formula & symmetry & method & result \\
\hline
Pd4Pt15Ag & P4/mmm, tetragonal & DFT (r2SCAN) & average Bader volume of Pd 13.5 Å³; average Bader volume of Pt 15.9 Å³; average Bader volume of Ag 13.2 Å³ \\
BaSrAuGe2Si & Fmmm, orthorhombic & DFT (r2SCAN) & average Bader volume of Ba 27.0 Å³; average Bader volume of Sr 20.4 Å³; average Bader volume of Au 31.0 Å³; average Bader volume of Ge 26.6 Å³; average Bader volume of Si 24.1 Å³ \\
Sc2Mg8Ag & P4/mmm, tetragonal & DFT (r2SCAN) & average Bader volume of Sc 17.8 Å³; average Bader volume of Mg 19.7 Å³; average Bader volume of Ag 56.4 Å³ \\
RhPd2Pt9 & P4/mmm, tetragonal & DFT (r2SCAN) & average Bader volume of Rh 13.3 Å³; average Bader volume of Pd 13.5 Å³; average Bader volume of Pt 15.7 Å³ \\
GeV3O9 & Cc, monoclinic & r²SCAN+U & average Bader volume of Ge 6.0 Å³; average Bader volume of V 8.0 Å³; average Bader volume of O 16.8 Å³ \\
Sc4RhIr2 & R-3m, rhombohedral & DFT (r2SCAN) & average Bader volume of Sc 11.1 Å³; average Bader volume of Rh 21.4 Å³; average Bader volume of Ir 32.1 Å³ \\
Li3Pd & Fm-3m, cubic & DFT (r2SCAN) & average Bader volume of Li 3.7 Å³; average Bader volume of Pd 46.8 Å³ \\
Ba4Ag2Mn2O2(AsO3)(AsO4)3 & P1 & r²SCAN+U & average Bader volume of Ag 19.1 Å³; average Bader volume of Ba 24.6 Å³; average Bader volume of Mn 7.9 Å³; average Bader volume of As 10.4 Å³; average Bader volume of O 14.5 Å³ \\
LaAg3In2 & Cmmm, orthorhombic & DFT (r2SCAN) & average Bader volume of La 24.9 Å³; average Bader volume of Ag 21.2 Å³; average Bader volume of In 23.7 Å³ \\
SrAg2Au & R3m & DFT (r2SCAN) & average Bader volume of Sr 20.4 Å³; average Bader volume of Ag 24.3 Å³; average Bader volume of Au 29.5 Å³ \\
CrP3O9 & P-6c2, hexagonal & r²SCAN+U & average Bader volume of Cr 7.6 Å³; average Bader volume of P 2.8 Å³; average Bader volume of O 16.0 Å³ \\
K2NaZn2H5C4O14 & P2_1/c, monoclinic & r²SCAN+rVV10 & average Bader volume of K 18.7 Å³; average Bader volume of Na 8.1 Å³; average Bader volume of Zn 9.7 Å³; average Bader volume of H 1.4 Å³; average Bader volume of C 3.0 Å³; average Bader volume of O 14.7 Å³ \\